First-principles data

Task: estimate the r²SCAN result for ScTaC₂ (Fd3̄m, cubic).
Answer: density of states within about 0.4 eV of the Fermi energy 0.134 states/eV per atom

Q: What does rVV10 give for ordered ReMoSe₀.₅Te₃.₅ (Pm, monoclinic)?
A: The density of states within about 0.4 eV of the Fermi energy is 0.480 states/eV per atom.

Q: What does GGA-PBEsol give for Hf₆CN₅ (C2/m, monoclinic) (under uniaxial strain of +1.6% in the [100] direction)?
A: The density of states within about 0.4 eV of the Fermi energy is 0.257 states/eV per atom.

Q: What does AM05 give for V₂GaO₄ (Fd3̄m, cubic) (under biaxial strain of -1% in the (110) plane)?
A: The density of states within about 0.4 eV of the Fermi energy is 0.646 states/eV per atom.

Q: What does GGA-PBEsol give for RuMo3Si8 (Cmmm) (-1% uniaxial strain along [010])?
A: The density of states within about 0.4 eV of the Fermi energy is 0.322 states/eV per atom, the strain energy is 1.741 meV atom⁻¹ and the σ (uniaxial, tension positive) is -3.690 GPa.

Task: estimate the DFT-LDA result for TaSi5C6 (P3m1) (+3% biaxial strain in the (0001) plane).
Answer: density of states within about 0.4 eV of the Fermi energy 0.174 states/eV per atom

Task: estimate the GGA-PBE result for ordered W₀.₅Mo₀.₅Te₂ (Pm, monoclinic) (+3% biaxial strain parallel to (001), zero out-of-plane strain).
Answer: density of states within about 0.4 eV of the Fermi energy 0.366 states/eV per atom

Q: What does GGA-PBE give for Nb5MoN6 (Amm2) (-2% uniaxial strain along [010])?
A: The density of states within about 0.4 eV of the Fermi energy is 0.212 states/eV per atom, the strain energy is 6.866 meV atom⁻¹ and the σ (uniaxial, tension positive) is -10.51 GPa.

Q: What does DFT-LDA give for Ta₂Cr₃NbC₆ (Pmmm, orthorhombic) (under uniaxial strain of -0.75% in the [010] direction)?
A: The density of states within about 0.4 eV of the Fermi energy is 0.692 states/eV per atom, the DOS spin polarization near EF is 36.15 % and the largest local magnetic moment (spin contribution) is 1.598 μ_B.

Task: estimate the rSCAN result for Ta₂VC₃ (C2/c, monoclinic).
Answer: density of states within about 0.4 eV of the Fermi energy 0.424 states/eV per atom

Q: What does PBE+D3(BJ) give for HgAgBrI (P3m1, trigonal) (pressurized to 3 GPa) (remark: doubtful)?
A: The density of states within about 0.4 eV of the Fermi energy is 0.510 states/eV per atom.

Task: estimate the r²SCAN result for VW₃Si₈ (Immm, orthorhombic) (remark: doubtful: the average over energy may be far from the value at the Fermi level itself, and can even change the other way).
Answer: density of states within about 0.4 eV of the Fermi energy 0.233 states/eV per atom